Relaxed structures from a DFT study of an adlayer of iPr-dad on Ni/Si-terminated NiSi(010) (axes b < a < c)

They can include metastable forms and reference structures, such as a clean host or a free molecule. Learned potentials proposed many of the starting structures, and made any amorphous part.

A slab (C16H32N4Ni60Si60), relaxed in rev-vdW-DF2 with the first 48 atoms held:
172
Lattice="15.2252 0 0 -4.7476 11.3801 0 0 0 27.5" pbc="T T F"
Ni 6.304 1.151 6
Ni 13.917 1.151 6
Ni 0.941 2.584 6
Ni 8.554 2.584 6
Si 3.21 2.788 6
Si 10.822 2.788 6
Si -1.292 3.429 6
Si 6.32 3.429 6
Ni 2.184 4.944 6
Ni 9.797 4.944 6
Ni 4.434 6.378 6
Ni 12.046 6.378 6
Si -0.91 6.582 6
Si 6.702 6.582 6
Si 2.2 7.222 6
Si 9.813 7.222 6
Ni -1.936 8.738 6
Ni 5.677 8.738 6
Ni 0.314 10.171 6
Ni 7.926 10.171 6
Si 2.582 10.375 6
Si 10.195 10.375 6
Si -1.92 11.015 6
Si 5.693 11.015 6
Si 4.785 0.365 7.682
Si 12.397 0.365 7.682
Si 0.283 1.005 7.682
Si 7.895 1.005 7.682
Ni 2.552 1.209 7.682
Ni 10.164 1.209 7.682
Ni 4.801 2.643 7.682
Ni 12.414 2.643 7.682
Si 0.665 4.158 7.682
Si 8.277 4.158 7.682
Si 3.775 4.798 7.682
Si 11.388 4.798 7.682
Ni -1.569 5.003 7.682
Ni 6.044 5.003 7.682
Ni 0.681 6.436 7.682
Ni 8.294 6.436 7.682
Si 4.157 7.952 7.682
Si 11.77 7.952 7.682
Si -0.345 8.592 7.682
Si 7.268 8.592 7.682
Ni 1.924 8.796 7.682
Ni 9.537 8.796 7.682
Ni -3.439 10.229 7.682
Ni 4.174 10.229 7.682
Si 3.178 2.791 9.34
Si 10.79 2.791 9.34
Si -1.297 3.417 9.343
Si 6.316 3.417 9.343
Ni 4.426 6.371 9.336
Ni 12.039 6.371 9.336
Si -0.918 6.593 9.322
Si 6.695 6.593 9.322
Si 2.556 10.358 9.344
Si 10.168 10.358 9.343
Si -1.915 11.011 9.348
Si 5.697 11.011 9.349
Ni 6.304 1.128 9.4
Ni 13.917 1.128 9.4
Ni 0.921 2.569 9.355
Ni 8.533 2.568 9.355
Ni 2.177 4.948 9.372
Ni 9.79 4.948 9.372
Si 2.214 7.238 9.354
Si 9.827 7.238 9.354
Ni -1.94 8.727 9.361
Ni 5.673 8.727 9.361
Ni 0.297 10.156 9.41
Ni 7.91 10.156 9.41
Si 4.718 0.411 11.034
Si 12.33 0.411 11.034
Ni 4.778 2.684 10.98
Ni 12.391 2.684 10.98
Si 0.606 4.171 10.996
Si 8.219 4.171 10.996
Si 3.797 4.839 11.049
Si 11.41 4.839 11.049
Ni -1.57 5.03 11.008
Ni 6.043 5.03 11.008
Ni 0.685 6.443 10.973
Ni 8.297 6.443 10.972
Si 4.186 7.935 11.032
Si 11.798 7.935 11.032
Ni -3.441 10.235 10.977
Ni 4.172 10.235 10.978
Si 0.306 0.96 11.078
Si 7.918 0.96 11.078
Ni 2.545 1.177 11.054
Ni 10.158 1.177 11.055
Si -0.33 8.534 11.057
Si 7.282 8.534 11.057
Ni 1.972 8.78 11.123
Ni 9.585 8.78 11.123
Ni 6.235 1.173 12.491
Ni 13.847 1.173 12.491
Ni 0.878 2.606 12.537
Ni 8.491 2.606 12.538
Ni 2.111 4.952 12.511
Ni 9.723 4.953 12.511
Ni 0.22 10.171 12.518
Ni 7.832 10.171 12.517
Si 3.119 2.898 12.556
Si 10.732 2.897 12.557
Ni -1.979 8.609 12.635
Ni 5.635 8.608 12.635
Si -1.264 3.447 12.697
Si 6.349 3.447 12.698
Ni 4.502 6.311 12.702
Ni 12.114 6.311 12.702
Si -0.835 6.567 12.706
Si 6.778 6.567 12.707
Si 2.345 7.186 12.662
Si 9.957 7.186 12.663
Si 2.472 10.471 12.69
Si 10.085 10.471 12.689
Si -1.94 10.892 12.749
Si 5.672 10.892 12.749
N 3.384 7.537 14.119
N 10.996 7.539 14.12
C -3.338 8.717 14.112
C 4.275 8.716 14.112
C -3.986 10.112 14.222
C 3.628 10.111 14.223
N -2.899 11.092 14.225
N 4.714 11.091 14.226
H 3.822 1.582 14.861
H 11.439 1.576 14.862
H 2.147 5.12 14.958
H 9.763 5.12 14.96
H -2.628 8.596 14.957
H 4.985 8.595 14.957
H 1.34 2.299 15.147
H 8.958 2.296 15.153
H 3.035 10.236 15.151
H 10.647 10.237 15.15
H 3.899 5.105 15.298
H 11.515 5.109 15.297
H 0.82 7.303 15.259
H 8.432 7.3 15.262
H -0.432 11.336 15.394
H 7.184 11.329 15.393
C 2.167 0.321 15.523
C 9.783 0.317 15.525
C 2.974 7.071 15.487
C 10.586 7.073 15.488
C 3.619 0.784 15.596
C 11.235 0.778 15.597
C 2.939 5.552 15.599
C 10.554 5.553 15.6
H 0.15 1.139 15.777
H 7.768 1.136 15.783
H 1.637 8.78 15.827
H 9.247 8.779 15.828
C 1.199 1.464 15.856
C 8.817 1.46 15.86
C 1.632 7.684 15.903
C 9.244 7.683 15.904
H 3.763 7.446 16.164
H 11.376 7.449 16.164
H -2.718 10.907 16.288
H 4.898 10.901 16.288
H 3.834 1.193 16.595
H 11.452 1.185 16.596
H 2.72 5.26 16.638
H 10.338 5.26 16.639
H 1.374 1.838 16.877
H 8.994 1.832 16.882
H 1.396 7.411 16.943
H 9.01 7.41 16.945

A slab (C16H32N4Ni60Si60), relaxed in rev-vdW-DF2 with the first 48 atoms held:
172
Lattice="15.2252 0 0 -4.7476 11.3801 0 0 0 27.5" pbc="T T F"
Ni 6.304 1.151 6
Ni 13.917 1.151 6
Ni 0.941 2.584 6
Ni 8.554 2.584 6
Si 3.21 2.788 6
Si 10.822 2.788 6
Si -1.292 3.429 6
Si 6.32 3.429 6
Ni 2.184 4.944 6
Ni 9.797 4.944 6
Ni 4.434 6.378 6
Ni 12.046 6.378 6
Si -0.91 6.582 6
Si 6.702 6.582 6
Si 2.2 7.222 6
Si 9.813 7.222 6
Ni -1.936 8.738 6
Ni 5.677 8.738 6
Ni 0.314 10.171 6
Ni 7.926 10.171 6
Si 2.582 10.375 6
Si 10.195 10.375 6
Si -1.92 11.015 6
Si 5.693 11.015 6
Si 4.785 0.365 7.682
Si 12.397 0.365 7.682
Si 0.283 1.005 7.682
Si 7.895 1.005 7.682
Ni 2.552 1.209 7.682
Ni 10.164 1.209 7.682
Ni 4.801 2.643 7.682
Ni 12.414 2.643 7.682
Si 0.665 4.158 7.682
Si 8.277 4.158 7.682
Si 3.775 4.798 7.682
Si 11.388 4.798 7.682
Ni -1.569 5.003 7.682
Ni 6.044 5.003 7.682
Ni 0.681 6.436 7.682
Ni 8.294 6.436 7.682
Si 4.157 7.952 7.682
Si 11.77 7.952 7.682
Si -0.345 8.592 7.682
Si 7.268 8.592 7.682
Ni 1.924 8.796 7.682
Ni 9.537 8.796 7.682
Ni -3.439 10.229 7.682
Ni 4.174 10.229 7.682
Si 3.177 2.776 9.335
Si 10.794 2.785 9.344
Si -1.292 3.415 9.342
Si 6.33 3.404 9.329
Ni 12.041 6.371 9.326
Si -0.907 6.594 9.334
Si 6.704 6.592 9.343
Si 2.22 7.229 9.349
Si 2.568 10.367 9.348
Si 10.172 10.36 9.346
Ni 6.307 1.127 9.389
Ni 13.923 1.131 9.399
Ni 0.921 2.574 9.359
Ni 8.544 2.562 9.354
Ni 2.171 4.948 9.361
Ni 9.787 4.948 9.374
Ni 4.429 6.38 9.363
Si 9.809 7.23 9.36
Ni -1.944 8.728 9.357
Ni 5.667 8.735 9.361
Ni 0.301 10.16 9.393
Ni 7.908 10.159 9.406
Si -1.913 11.017 9.353
Si 5.683 11.017 9.357
Si 4.732 0.402 11.024
Si 12.338 0.421 11.015
Ni 4.788 2.657 10.974
Ni 12.391 2.687 10.99
Si 0.629 4.192 11.01
Si 8.228 4.163 11.002
Si 3.792 4.776 10.995
Si 11.413 4.841 11.038
Ni -1.574 5.022 10.985
Ni 6.063 4.986 10.982
Ni 8.285 6.448 11.039
Ni 0.703 6.461 11.013
Si 11.791 7.933 11.02
Si -0.335 8.538 11.041
Ni -3.433 10.237 10.979
Ni 4.162 10.258 11.023
Si 0.328 0.967 11.075
Si 7.904 0.973 11.084
Ni 2.566 1.188 11.077
Ni 10.15 1.182 11.08
Si 4.15 7.983 11.052
Si 7.263 8.544 11.057
Ni 1.945 8.786 11.058
Ni 9.587 8.778 11.107
Ni 6.239 1.123 12.531
Ni 13.862 1.173 12.476
Ni 0.902 2.618 12.534
Si 10.717 2.897 12.544
Ni 9.742 4.942 12.506
Ni 2.151 4.981 12.52
Ni 4.432 6.296 12.494
Ni 0.185 10.169 12.499
Ni 7.872 10.168 12.466
Ni 8.48 2.598 12.556
Si 3.149 2.928 12.603
Si 9.961 7.181 12.646
Ni -1.989 8.616 12.621
Si -1.242 3.445 12.672
Si 6.335 3.406 12.676
Ni 12.114 6.308 12.7
Si -0.857 6.569 12.659
Si 6.643 6.619 12.662
Ni 5.62 8.676 12.65
Si 2.445 10.394 12.69
Si 10.102 10.471 12.681
Si 5.741 10.94 12.749
Si 2.339 7.251 12.764
Si -1.953 10.902 12.765
N 10.985 7.534 14.109
C -3.343 8.707 14.105
C -3.993 10.1 14.227
N -2.909 11.08 14.243
N 2.476 8.127 14.287
C 3.106 9.444 14.254
C 4.644 9.499 14.279
N 5.101 10.885 14.388
H 11.891 1.284 14.776
H 3.821 1.552 14.898
H -2.632 8.581 14.948
H 9.813 5.093 14.962
H 5.088 8.87 15.077
H 2.743 10.015 15.134
H 1.342 2.288 15.175
H 3.397 5.602 15.216
H 0.861 5.99 15.164
H 8.397 7.225 15.185
H 10.631 10.215 15.15
H 11.555 5.151 15.345
H 10.379 2.048 15.354
H -0.448 11.3 15.429
C 2.153 0.302 15.545
C 10.552 7.082 15.475
C 3.608 0.753 15.629
C 11.124 1.265 15.568
C 10.571 5.565 15.615
C 2.379 7.486 15.623
H 0.201 7.577 15.643
H 4.491 6.905 15.736
H 9.143 8.748 15.728
C 5.709 11.28 15.663
H 0.14 1.129 15.786
C 1.006 6.851 15.839
C 9.177 7.655 15.837
C 1.189 1.449 15.875
C 3.495 6.468 15.893
H 6.495 10.528 15.911
H 11.306 7.5 16.166
H 2.486 8.314 16.348
H -2.742 10.884 16.303
H 11.62 1.511 16.519
H 8.616 0.608 16.572
H 3.82 1.157 16.63
H 10.337 5.282 16.654
C 4.67 11.264 16.788
H 1.357 1.815 16.901
H 3.433 6.099 16.929
H 0.912 6.484 16.872
H 8.922 7.403 16.878
H 4.22 10.269 16.909
H 9.891 0.158 17.744

A slab (C24H48N6Ni60Si60), relaxed in rev-vdW-DF2 with the first 48 atoms held:
198
Lattice="15.2252 0 0 -4.7476 11.3801 0 0 0 27.5" pbc="T T F"
Ni 6.304 1.151 6
Ni 13.917 1.151 6
Ni 0.941 2.584 6
Ni 8.554 2.584 6
Si 3.21 2.788 6
Si 10.822 2.788 6
Si -1.292 3.429 6
Si 6.32 3.429 6
Ni 2.184 4.944 6
Ni 9.797 4.944 6
Ni 4.434 6.378 6
Ni 12.046 6.378 6
Si -0.91 6.582 6
Si 6.702 6.582 6
Si 2.2 7.222 6
Si 9.813 7.222 6
Ni -1.936 8.738 6
Ni 5.677 8.738 6
Ni 0.314 10.171 6
Ni 7.926 10.171 6
Si 2.582 10.375 6
Si 10.195 10.375 6
Si -1.92 11.015 6
Si 5.693 11.015 6
Si 4.785 0.365 7.682
Si 12.397 0.365 7.682
Si 0.283 1.005 7.682
Si 7.895 1.005 7.682
Ni 2.552 1.209 7.682
Ni 10.164 1.209 7.682
Ni 4.801 2.643 7.682
Ni 12.414 2.643 7.682
Si 0.665 4.158 7.682
Si 8.277 4.158 7.682
Si 3.775 4.798 7.682
Si 11.388 4.798 7.682
Ni -1.569 5.003 7.682
Ni 6.044 5.003 7.682
Ni 0.681 6.436 7.682
Ni 8.294 6.436 7.682
Si 4.157 7.952 7.682
Si 11.77 7.952 7.682
Si -0.345 8.592 7.682
Si 7.268 8.592 7.682
Ni 1.924 8.796 7.682
Ni 9.537 8.796 7.682
Ni -3.439 10.229 7.682
Ni 4.174 10.229 7.682
Ni 6.271 1.168 9.349
Si 10.819 2.821 9.335
Si -1.299 3.412 9.343
Si -0.989 6.587 9.3
Si 2.261 7.177 9.295
Ni 5.675 8.703 9.341
Ni 0.286 10.182 9.346
Si 2.559 10.405 9.299
Si 5.744 10.974 9.286
Ni 13.93 1.134 9.359
Ni 0.929 2.552 9.403
Ni 8.524 2.609 9.39
Si 3.201 2.756 9.361
Si 6.301 3.465 9.381
Ni 2.202 4.9 9.38
Ni 9.785 4.954 9.392
Ni 4.451 6.348 9.382
Ni 11.995 6.396 9.408
Si 6.713 6.533 9.383
Si 9.784 7.22 9.363
Ni -1.976 8.752 9.379
Ni 7.957 10.147 9.358
Si 10.245 10.379 9.397
Si -1.947 11.026 9.389
Ni 0.67 6.43 10.841
Ni 10.166 1.196 10.881
Ni 1.959 8.792 10.883
Ni 4.196 10.231 10.939
Si 12.425 0.386 11
Si 7.889 0.924 10.969
Ni 4.796 2.678 11.045
Si 0.606 4.183 10.988
Si 8.243 4.237 11.037
Si 11.437 4.756 11.027
Si 4.12 7.975 11.025
Si -0.3 8.565 10.95
Si 7.263 8.577 10.988
Ni 9.546 8.797 11.007
Si 4.783 0.38 11.057
Si 0.253 0.948 11.113
Ni 2.58 1.191 11.109
Ni 12.434 2.646 11.053
Si 3.788 4.769 11.093
Ni -1.55 4.99 11.051
Si 11.717 8.019 11.109
Ni 6.035 4.997 11.181
Ni 8.257 6.482 11.169
Ni -3.447 10.285 11.199
Ni 8.553 2.52 12.357
Ni 0.819 2.591 12.484
Ni 2.086 4.934 12.499
Ni 12.053 6.35 12.494
Ni -1.868 8.762 12.517
Ni 0.41 10.043 12.487
Ni 7.818 10.082 12.537
Ni 6.314 1.059 12.591
Si 10.79 2.656 12.624
Ni 9.843 4.793 12.559
Ni 4.261 6.423 12.574
Si -0.884 6.709 12.566
Si 6.517 6.772 12.64
Si 2.044 7.239 12.611
Ni 5.578 8.9 12.599
Si 2.638 10.387 12.645
Si 5.816 11.189 12.587
Si 3.07 2.818 12.721
Si 6.451 3.303 12.726
Si -1.305 3.406 12.734
Si 9.87 7.097 12.732
Ni 13.857 1.047 12.763
Si 10.07 10.302 12.803
Si -1.685 11.04 12.809
N 11.092 1.275 13.963
N 6.735 7.863 14.093
C 7.883 8.784 14.09
C 5.39 1.966 14.225
N 3.317 0.562 14.315
C 3.863 1.915 14.27
C 9.296 8.201 14.257
N 10.205 9.348 14.286
C 12.45 0.984 14.368
N 5.938 3.308 14.426
N 13.305 3.346 14.418
H 9.174 1.715 14.607
C 13.461 1.933 14.603
H 8.577 4.309 14.586
H 4.084 7.015 14.556
H 12.563 0.019 14.865
H 5.867 1.24 14.901
H -1.995 6.117 14.949
H 7.719 9.5 14.915
H 0.329 5.012 14.983
C 10.117 1.408 15.113
H 7.335 5.467 15.094
H 4.714 10.715 15.136
H 14.298 1.606 15.239
H 3.537 2.482 15.167
H 5.206 5.756 15.182
H 9.395 7.607 15.187
H -2.717 8.294 15.202
H 0.638 10.313 15.182
C 4.835 6.779 15.341
H -3.74 10.591 15.261
C 7.851 4.544 15.386
C 5.941 7.824 15.374
H 5.457 8.814 15.44
H -1.87 10.264 15.391
C 10.883 9.708 15.525
H 7.445 2.452 15.614
C 6.861 3.401 15.569
H 10.74 3.442 15.556
C -1.544 4.106 15.637
H 11.835 5.266 15.641
C -1.326 11.196 15.59
H 0.527 3.379 15.659
C 12.92 5.418 15.74
C 9.862 0.089 15.83
C -0.032 4.323 15.765
C -3.417 8.586 16.001
C 0.075 10.735 16.03
C 10.543 2.499 16.083
H 8.413 4.737 16.312
H 4.278 6.797 16.291
H 11.225 7.694 16.278
H 6.028 11.08 16.308
H 1.723 0.906 16.436
H 9.26 10.934 16.352
H 5.414 0.163 16.488
H 13.358 3.466 16.479
H 9.111 0.245 16.621
H 11.453 2.205 16.629
C 6.794 7.681 16.64
C 2.723 0.557 16.734
H 0.213 4.761 16.746
H -2.099 5.899 16.709
H 7.31 6.716 16.7
H 7.538 8.482 16.718
C 9.937 10.124 16.661
H 9.744 2.666 16.821
H -0.035 9.941 16.788
C 6.082 3.502 16.884
H 5.511 4.44 16.939
H -2.841 8.891 16.89
H 5.373 2.666 16.978
H 9.334 9.271 17.006
H 3.305 1.435 17.055
H 6.129 7.764 17.513
H 10.521 10.481 17.524
H -2.125 11.278 17.61
H 6.771 3.46 17.743

A slab (C24H48N6Ni60Si60), relaxed in rev-vdW-DF2 with the first 48 atoms held:
198
Lattice="15.2252 0 0 -4.7476 11.3801 0 0 0 27.5" pbc="T T F"
Ni 6.304 1.151 6
Ni 13.917 1.151 6
Ni 0.941 2.584 6
Ni 8.554 2.584 6
Si 3.21 2.788 6
Si 10.822 2.788 6
Si -1.292 3.429 6
Si 6.32 3.429 6
Ni 2.184 4.944 6
Ni 9.797 4.944 6
Ni 4.434 6.378 6
Ni 12.046 6.378 6
Si -0.91 6.582 6
Si 6.702 6.582 6
Si 2.2 7.222 6
Si 9.813 7.222 6
Ni -1.936 8.738 6
Ni 5.677 8.738 6
Ni 0.314 10.171 6
Ni 7.926 10.171 6
Si 2.582 10.375 6
Si 10.195 10.375 6
Si -1.92 11.015 6
Si 5.693 11.015 6
Si 4.785 0.365 7.682
Si 12.397 0.365 7.682
Si 0.283 1.005 7.682
Si 7.895 1.005 7.682
Ni 2.552 1.209 7.682
Ni 10.164 1.209 7.682
Ni 4.801 2.643 7.682
Ni 12.414 2.643 7.682
Si 0.665 4.158 7.682
Si 8.277 4.158 7.682
Si 3.775 4.798 7.682
Si 11.388 4.798 7.682
Ni -1.569 5.003 7.682
Ni 6.044 5.003 7.682
Ni 0.681 6.436 7.682
Ni 8.294 6.436 7.682
Si 4.157 7.952 7.682
Si 11.77 7.952 7.682
Si -0.345 8.592 7.682
Si 7.268 8.592 7.682
Ni 1.924 8.796 7.682
Ni 9.537 8.796 7.682
Ni -3.439 10.229 7.682
Ni 4.174 10.229 7.682
Ni 6.27 1.168 9.349
Si 10.819 2.821 9.334
Si -1.3 3.412 9.344
Si -0.988 6.587 9.301
Si 2.261 7.177 9.295
Ni 5.675 8.703 9.34
Ni 0.286 10.182 9.347
Si 2.559 10.405 9.299
Si 5.745 10.974 9.286
Ni 13.93 1.133 9.36
Ni 0.928 2.552 9.403
Ni 8.525 2.608 9.39
Si 3.201 2.755 9.361
Si 6.301 3.465 9.38
Ni 2.202 4.9 9.38
Ni 9.785 4.954 9.392
Ni 4.451 6.348 9.382
Ni 11.995 6.396 9.408
Si 6.713 6.533 9.382
Si 9.784 7.22 9.363
Ni -1.976 8.751 9.379
Ni 7.958 10.147 9.358
Si 10.245 10.379 9.397
Si -1.947 11.026 9.389
Ni 0.671 6.43 10.841
Ni 10.166 1.196 10.88
Ni 1.959 8.791 10.883
Ni 4.196 10.231 10.937
Si 12.425 0.384 11.001
Si 7.89 0.923 10.968
Ni 4.796 2.678 11.045
Si 0.607 4.182 10.989
Si 8.244 4.236 11.036
Si 11.437 4.756 11.028
Si 4.12 7.975 11.025
Si -0.3 8.564 10.951
Si 7.263 8.577 10.988
Ni 9.547 8.796 11.007
Si 4.782 0.38 11.057
Si 0.253 0.948 11.114
Ni 2.579 1.191 11.109
Ni 12.434 2.644 11.053
Si 3.788 4.769 11.094
Ni -1.549 4.99 11.052
Si 11.718 8.019 11.11
Ni 6.035 4.997 11.181
Ni 8.258 6.481 11.168
Ni -3.447 10.285 11.199
Ni 8.553 2.52 12.355
Ni 0.818 2.592 12.486
Ni 2.086 4.934 12.501
Ni 12.054 6.349 12.495
Ni -1.868 8.762 12.518
Ni 0.411 10.043 12.486
Ni 7.819 10.08 12.539
Ni 6.314 1.06 12.59
Si 10.789 2.655 12.625
Ni 9.843 4.792 12.559
Ni 4.262 6.424 12.574
Si -0.882 6.708 12.568
Si 6.518 6.772 12.638
Si 2.046 7.24 12.612
Ni 5.578 8.899 12.6
Si 2.638 10.387 12.644
Si 5.816 11.187 12.586
Si 3.069 2.818 12.721
Si 6.451 3.304 12.725
Si -1.307 3.405 12.735
Si 9.872 7.096 12.731
Ni 13.856 1.045 12.765
Si 10.07 10.301 12.803
Si -1.685 11.04 12.808
N 11.088 1.268 13.962
N 6.738 7.859 14.094
C 7.884 8.78 14.09
C 5.39 1.967 14.223
N 3.318 0.564 14.312
C 3.864 1.917 14.269
C 9.298 8.199 14.256
N 10.207 9.345 14.285
C 12.446 0.979 14.37
N 5.94 3.308 14.426
N 13.296 3.342 14.416
H 9.168 1.703 14.603
C 13.456 1.93 14.604
H 8.586 4.295 14.584
H 4.09 7.005 14.557
H 12.559 0.015 14.867
H 5.867 1.238 14.897
H -2.03 6.11 14.94
H 7.719 9.496 14.917
H 0.308 5.021 14.992
C 10.111 1.396 15.111
H 7.348 5.46 15.083
H 4.712 10.7 15.126
H 14.292 1.605 15.242
H 3.538 2.484 15.166
H 5.215 5.744 15.175
H 9.398 7.603 15.185
H -2.719 8.294 15.209
H 0.637 10.318 15.193
C 4.842 6.766 15.34
H -3.742 10.591 15.26
C 7.859 4.537 15.381
C 5.946 7.814 15.376
H 5.46 8.802 15.447
H -1.871 10.268 15.391
C 10.881 9.709 15.525
H 7.445 2.447 15.611
C 6.865 3.398 15.567
H 10.731 3.429 15.563
C -1.564 4.105 15.637
H 11.806 5.253 15.638
C -1.33 11.201 15.589
H 0.51 3.39 15.671
C 12.89 5.412 15.735
C 9.856 0.074 15.824
C -0.054 4.331 15.773
C -3.419 8.589 16.007
C 0.071 10.743 16.037
C 10.532 2.484 16.086
H 8.421 4.731 16.308
H 4.287 6.779 16.291
H 11.222 7.698 16.286
H 9.259 10.94 16.346
H 6.022 11.066 16.303
H 1.716 0.916 16.423
H 5.408 0.173 16.493
H 13.337 3.463 16.478
H 9.102 0.227 16.612
H 11.44 2.188 16.633
C 6.802 7.667 16.639
C 2.714 0.565 16.728
H -2.131 5.899 16.702
H 7.328 6.707 16.689
H 7.539 8.474 16.724
C 9.933 10.128 16.658
H 9.731 2.648 16.823
H 0.182 4.771 16.755
H -0.042 9.953 16.798
C 6.089 3.503 16.884
H 5.524 4.444 16.942
H -2.845 8.898 16.895
H 5.375 2.672 16.979
H 9.326 9.277 17.001
H 3.296 1.442 17.051
H 6.138 7.736 17.515
H 10.515 10.484 17.523
H -2.141 11.287 17.605
H 6.78 3.456 17.741

A slab (C24H48N6Ni60Si60), relaxed in rev-vdW-DF2 with the first 48 atoms held:
198
Lattice="15.2252 0 0 -4.7476 11.3801 0 0 0 27.5" pbc="T T F"
Ni 6.304 1.151 6
Ni 13.917 1.151 6
Ni 0.941 2.584 6
Ni 8.554 2.584 6
Si 3.21 2.788 6
Si 10.822 2.788 6
Si -1.292 3.429 6
Si 6.32 3.429 6
Ni 2.184 4.944 6
Ni 9.797 4.944 6
Ni 4.434 6.378 6
Ni 12.046 6.378 6
Si -0.91 6.582 6
Si 6.702 6.582 6
Si 2.2 7.222 6
Si 9.813 7.222 6
Ni -1.936 8.738 6
Ni 5.677 8.738 6
Ni 0.314 10.171 6
Ni 7.926 10.171 6
Si 2.582 10.375 6
Si 10.195 10.375 6
Si -1.92 11.015 6
Si 5.693 11.015 6
Si 4.785 0.365 7.682
Si 12.397 0.365 7.682
Si 0.283 1.005 7.682
Si 7.895 1.005 7.682
Ni 2.552 1.209 7.682
Ni 10.164 1.209 7.682
Ni 4.801 2.643 7.682
Ni 12.414 2.643 7.682
Si 0.665 4.158 7.682
Si 8.277 4.158 7.682
Si 3.775 4.798 7.682
Si 11.388 4.798 7.682
Ni -1.569 5.003 7.682
Ni 6.044 5.003 7.682
Ni 0.681 6.436 7.682
Ni 8.294 6.436 7.682
Si 4.157 7.952 7.682
Si 11.77 7.952 7.682
Si -0.345 8.592 7.682
Si 7.268 8.592 7.682
Ni 1.924 8.796 7.682
Ni 9.537 8.796 7.682
Ni -3.439 10.229 7.682
Ni 4.174 10.229 7.682
Ni 6.275 1.153 9.325
Ni 0.952 2.569 9.343
Si 3.225 2.788 9.345
Si 10.784 2.859 9.283
Si -1.281 3.429 9.336
Ni 9.773 4.976 9.336
Si -0.937 6.583 9.34
Si 2.239 7.213 9.347
Ni 5.668 8.687 9.344
Si 2.536 10.361 9.334
Si 5.732 10.937 9.257
Ni 13.924 1.145 9.374
Ni 8.506 2.605 9.373
Si 6.31 3.464 9.372
Ni 2.206 4.925 9.392
Ni 4.429 6.357 9.432
Ni 12.016 6.397 9.402
Si 6.686 6.556 9.355
Si 9.767 7.25 9.377
Ni -1.943 8.732 9.426
Ni 7.933 10.124 9.358
Ni 0.283 10.171 9.414
Si 10.2 10.346 9.386
Si -1.936 11.011 9.374
Ni 10.142 1.209 10.784
Si 12.31 0.395 10.912
Ni 12.362 2.665 10.949
Ni 4.209 10.221 10.912
Si 7.857 0.93 10.976
Si 0.319 1.024 11.042
Ni 4.848 2.66 11.028
Si 0.648 4.164 10.982
Si 8.305 4.22 11.036
Si 11.405 4.753 10.995
Ni 0.712 6.443 10.967
Si 4.817 0.424 11.096
Ni 2.576 1.216 11.053
Si 3.806 4.767 11.113
Ni -1.534 5.008 11.064
Ni 8.241 6.471 11.064
Si 4.225 7.99 11.112
Si 11.673 8.012 11.051
Si -0.27 8.531 11.057
Si 7.152 8.601 11.132
Ni 1.99 8.73 11.063
Ni 9.463 8.751 11.126
Ni -3.471 10.281 11.124
Ni 6.08 5.004 11.21
Ni 13.799 1.188 12.436
Ni 8.575 2.49 12.391
Ni 11.973 6.345 12.474
Ni -1.961 8.73 12.459
Ni 0.363 10.135 12.498
Ni 7.79 10.266 12.498
Ni 0.893 2.554 12.629
Si 6.406 3.271 12.629
Si -1.241 3.419 12.588
Ni 9.878 4.706 12.583
Ni 2.103 4.789 12.607
Ni 4.363 6.394 12.617
Si -0.99 6.665 12.65
Si 2.664 10.367 12.583
Si 10.001 10.499 12.574
Si 5.685 11.21 12.596
Si 10.832 2.58 12.718
Si 3.208 2.74 12.668
Si 6.627 6.725 12.723
Si 9.793 6.991 12.719
Si -1.819 10.984 12.732
Ni 6.377 1.004 12.816
Si 2.177 7.083 12.777
Ni 5.576 8.854 12.886
N -0.198 3.731 14.046
C 0.723 4.87 14.102
C 0.116 6.282 14.215
N 2.864 0.519 14.265
C 3.708 1.713 14.261
N 6.104 2.471 14.292
N 9.066 6.893 14.339
N 1.19 7.281 14.262
C 5.187 1.423 14.397
C 7.59 6.838 14.437
N 6.229 8.867 14.816
H 1.42 4.694 14.935
H 11.821 6.337 14.851
H 14.227 2.092 15.026
H 7.782 3.441 15.002
H 7.293 5.918 14.988
H -3.906 10.109 14.96
H 7.492 11.279 14.977
H 8.279 0.999 15.08
H 3.433 2.344 15.137
H -0.515 6.407 15.121
H 11.424 8.058 15.06
H 3.18 9.113 15.066
H 1.535 9.775 15.146
H 5.423 0.72 15.21
H 12.55 3.92 15.171
C 7.098 8.008 15.226
H -1.415 9.302 15.192
C -0.658 3.103 15.326
H 5.11 10.549 15.298
H 0.421 0.387 15.41
C 7.038 2.743 15.423
H 10.047 4.549 15.398
C 11.281 7.059 15.492
H 3.579 6.622 15.575
C 9.805 6.695 15.608
C 1.66 7.656 15.608
C 2.229 9.069 15.623
C -2.201 11.301 15.585
C -3.679 10.92 15.67
C 5.925 9.984 15.776
C 7.794 1.517 15.924
H 1.368 2.544 15.896
C 13.364 3.846 15.911
C 7.127 10.914 15.949
C -1.325 10.095 15.956
H -0.265 10.371 16.025
H 5.718 4.325 16.143
C 9.661 5.266 16.143
H -1.586 4.862 16.232
C 2.687 6.686 16.223
H 7.552 8.152 16.219
H 2.737 0.719 16.328
H 2.281 5.673 16.349
H 0.758 7.652 16.252
C 0.458 2.955 16.355
H 8.615 5.014 16.364
H 9.373 7.382 16.363
H 7.142 0.804 16.451
C 6.238 3.434 16.529
H 11.746 7.039 16.491
H 7.956 10.4 16.462
H 11.581 0.406 16.555
H 8.577 1.842 16.627
H 2.421 9.397 16.657
H -3.935 10.564 16.682
H 12.976 3.303 16.788
H 0.705 3.918 16.829
H 5.48 2.749 16.943
H -1.637 9.679 16.928
H 4.669 8.681 16.996
H 0.132 2.267 17.149
H 10.234 5.148 17.076
C 5.433 9.456 17.125
H 3 7.043 17.218
H 6.901 3.741 17.352
H 6.258 9.036 17.721
H 4.995 10.284 17.704
